First-principles data

1. the reaction CH3OH* → CH3O* + H* on Mo(110) precovered with 2.9 (CH3)3CN per nm², 1.75 nm² cell: rev-vdW-DF2 (remark: this method missed its lab check on clean surfaces' barriers) forward activation barrier from the adsorbed reactant 0.22 eV, transition-state energy relative to the separately adsorbed products 1.89 eV
2. AlCl* dissociation to Al* + Cl* on P-precovered (7.9 nm⁻²) Al/Rh-terminated RhAl(110), slab cell with a surface area of 1.01 nm²: RPBE//rev-vdW-DF2 (remark: the surface itself rearranges; the layer rearranges into a lower form than its reference; the layer has a lower arrangement that the search missed; the barrier may be too high, as the path starts above the reactants' lowest state; counts from the reactant's rearranged layer; the top may be too high, as its layer is in a higher form than the reactant's; the search may have missed a lower arrangement of the layer) forward activation barrier from the adsorbed reactant 2.17 eV
3. reaction Al(CH3)(Cp)* → Al(CH3)* + (Cp)* on Al/Cu-terminated θ-CuAl2(101): RPBE//rev-vdW-DF2 forward activation barrier from the adsorbed reactant 0.16 eV
4. reaction Co(iPr-dad)2* → Co(iPr-dad)* + iPr-dad* on Si-terminated CoSi2(111) precovered with 6.1 H per nm², 1.49 nm² cell, iPr-dad: 1,4-diisopropyl-1,4-diazabutadiene: rev-vdW-DF2 (remark: this method missed its lab check on clean surfaces' barriers; a structure isn't fully relaxed) forward activation barrier from the adsorbed reactant 1.17 eV, transition-state energy relative to that on the clean surface, both referenced to the gas phase 0.72 eV
5. reaction Rh(EtCp)(chd)* → Rh(cyclo[C(CHCH3)CHCHCHCH])(chd)* + H* on Rh(211) precovered with 7.9 O per nm², 1.78 nm² cell, chd: 1,3-cyclohexadiene: rev-vdW-DF2 (remark: this method missed its lab check on clean surfaces' barriers; the layer rearranges into a higher form than its reference, and a lower one may exist; an adsorbate's ring lies on the surface, and has nearly left its metal) forward activation barrier from the adsorbed reactant 0.73 eV
6. scission of SiH3CH3* into CH3* and SiH3* on Si-terminated MoSi2 (112) in its tetragonal form, precovered with 19.4 Mo atoms per nm², slab cell with a surface area of 1.24 nm²: r2SCAN+rVV10//rev-vdW-DF2 (remark: the same calculation in rev-vdW-DF2 missed its lab check on clean surfaces' barriers; an adsorbed state may be short-lived; it may split as it lands) forward activation barrier from the adsorbed reactant 0.35 eV
7. reaction Ru(acac)3* → Ru(acac)2* + acac* on Al-terminated RuAl(100) precovered with 11.2 H per nm², 1.61 nm² cell, acac: acetylacetonate: rev-vdW-DF2 (remark: this method missed its lab check on clean surfaces' barriers) forward activation barrier from the adsorbed reactant 0.69 eV
8. reaction HfCpNCl* → HfCpN* + Cl* on Hf/N-terminated HfN(100): RPBE//rev-vdW-DF2 forward activation barrier from the adsorbed reactant 0.77 eV
9. the reaction MoCl3* → MoCl2* + Cl* on Si-terminated Mo3Si(110) precovered with 17.7 Si per nm², 1.35 nm² cell: r2SCAN+rVV10//rev-vdW-DF2 (remark: the same calculation in rev-vdW-DF2 missed its lab check on clean surfaces' barriers; the surface itself rearranges; an adsorbed state may be short-lived; the search may have missed a lower arrangement of the layer) forward activation barrier from the adsorbed reactant 0.26 eV, transition-state energy relative to the separately adsorbed products 0.87 eV
10. dissociation of SiH3CH3* into SiH2CH3* and H* on the Si-terminated C54 TiSi2(111) surface precovered with 15.4 F atoms/nm², slab cell with a surface area of 1.36 nm²: r2SCAN+rVV10//rev-vdW-DF2 (remark: the same calculation in rev-vdW-DF2 missed its lab check on clean surfaces' barriers; the surface itself rearranges; the layer rearranges into a lower form than its reference; the layer has a lower arrangement that the search missed; counts from the reactant's rearranged layer; the top may be too high, as its layer is in a higher form than the reactant's; may include a further rebuilding of the surface) forward activation barrier from the adsorbed reactant 2.11 eV
11. splitting of Al(CH2CHCH2)* into Al* and CH2CHCH2* on the Al-terminated (10-11) facet of Ni2Al3: optB88-vdW//rev-vdW-DF2 (remark: the same calculation in rev-vdW-DF2 missed its lab check) forward activation barrier from the adsorbed reactant 0.59 eV
12. dissociation of adsorbed CH3N(CH)CH3 into adsorbed N(CH3)2 and CH on the Al-terminated (110) surface of D0₂₃ ZrAl3: r2SCAN+rVV10//rev-vdW-DF2 (remark: the same calculation in rev-vdW-DF2 missed its lab check) forward activation barrier from the adsorbed reactant 0.82 eV
13. reaction Ni(acac)* → Ni(CH3C(O)CHC(CH2)O)* + H* on Al-terminated NiAl(100), acac: acetylacetonate: rev-vdW-DF2 (remark: this method missed its lab check) forward activation barrier from the adsorbed reactant 0.78 eV
14. reaction Ru(C6H6)(tmm)* → Ru(tmm)* + C6H6* on Ru(0001) precovered with 7.5 NH per nm², 1.59 nm² cell, tmm: trimethylenemethane: r2SCAN+rVV10//rev-vdW-DF2 (remark: the same calculation in rev-vdW-DF2 missed its lab check on clean surfaces' barriers; the layer has a lower arrangement that the search missed; the path may rise further; only an estimate, as no saddle converged) forward activation barrier from the adsorbed reactant 1.08 eV
15. the reaction SiCl3OCH(CH2N(CH3)2)(CH3)* → dmap* + SiCl3* on Ni/Si-terminated NiSi(010) (axes b < a < c), dmap: 1-dimethylamino-2-propoxide: optB88-vdW//rev-vdW-DF2 (remark: the same calculation in rev-vdW-DF2 missed its lab check; the surface itself rearranges; it probably has a faster way to split; only an estimate, as no saddle converged) forward activation barrier from the adsorbed reactant 0.95 eV, apparent activation energy relative to the gas-phase reactant -0.51 eV
16. the reaction Ir(CH2CCH2)* → Ir* + CH2CCH2* on Si-terminated IrSi(011) (axes b < a < c) precovered with 16.5 Si per nm², 1.57 nm² cell: rev-vdW-DF2 (remark: this method missed its lab check on clean surfaces' barriers; the surface itself rearranges; the barrier may be too low, as DFT didn't follow the whole path) forward activation barrier from the adsorbed reactant 1.01 eV, transition-state energy relative to the separately adsorbed products 2.41 eV, transition-state energy relative to that on the clean surface, both referenced to the gas phase -1.16 eV
17. reaction Al(CH3)2Cl* → Al(CH3)2* + Cl* on Al-terminated Al3Ta(110) precovered with 3.6 N(CH3)2 per nm², slab cell with a surface area of 1.4 nm²: RPBE//rev-vdW-DF2 (remark: the layer rearranges into a higher form than its reference, and a lower one may exist; the reactant is unbound in this method, so this means little) forward activation barrier from the adsorbed reactant 0.46 eV
18. the reaction Pt(PF3)* → Pt* + PF3* on Pt(111): r2SCAN+rVV10//rev-vdW-DF2 (remark: the same calculation in rev-vdW-DF2 missed its lab check) forward activation barrier from the adsorbed reactant 0.45 eV
19. loss of the cyclo-CCHCHCHCHCH ligand from W(cyclo-CCHCHCHCHCH)(C6H6)* to the W(110) surface, leaving W(C6H6)*: r2SCAN+rVV10//rev-vdW-DF2 (remark: the same calculation in rev-vdW-DF2 missed its lab check; an adsorbate's ring lies on the surface, and has nearly left its metal) forward activation barrier from the adsorbed reactant 1.16 eV
20. adsorbed CH2CNCH2 → adsorbed CH2NCCH + adsorbed H on η2-CuAl(001) with Al/Cu termination, lattice axes labelled so that b < c < a: optB88-vdW//rev-vdW-DF2 (remark: the same calculation in rev-vdW-DF2 missed its lab check) forward activation barrier from the adsorbed reactant 1.73 eV
21. the reaction HBr* → Br* + H* on Si-terminated NbSi2(10-12) precovered with 6.5 Br per nm², 1.53 nm² cell: RPBE//rev-vdW-DF2 (remark: the surface itself rearranges) forward activation barrier from the adsorbed reactant 1.09 eV, transition-state energy relative to the separately adsorbed products 1.25 eV, apparent activation energy relative to the gas-phase reactant 1.13 eV
22. decomposition of adsorbed BH2N(C(CH3)(NCH3))(CH3) to adsorbed N,N'-dimethylacetamidinate and adsorbed BH2 over Ni(111), Me-amd: N,N'-dimethylacetamidinate: rev-vdW-DF2 (remark: this method missed its lab check; a lower, chelated state may have been missed) forward activation barrier from the adsorbed reactant 0.88 eV
23. I loss from SiI3N(CH3)2* to give SiI2N(CH3)2* and I* on the Si-terminated (210) facet of HfSi (axis convention b < c < a): rev-vdW-DF2 (remark: this method missed its lab check; an adsorbate has partly split; it probably has a faster way to split; further bonds break past the saddle) forward activation barrier from the adsorbed reactant 0.13 eV
24. step with initial state cyclo[CCHCHCHCHCH]* and final state CHCHCHCHCCH* on Cu (111): r2SCAN+rVV10//rev-vdW-DF2 (remark: the same calculation in rev-vdW-DF2 missed its lab check) forward activation barrier from the adsorbed reactant 2.32 eV